| Compound | Space group | Theory | net magnetic moment μ [μ_B/atom] |
|---|---|---|---|
| Ba$_{2}$IrSiC$_{6}$ | P$\bar{6}$m2 | r2SCAN | 0.00 |
| NbS$_{2}$Cl$_{2}$ | P$\bar{1}$ | r²SCAN+D4 | 0.00 |
| RbReO2Cl4 | P1 | r2SCAN | 0.00 |
| ThRhIn$_{5}$ | P4/mmm | r2SCAN | 0.00 |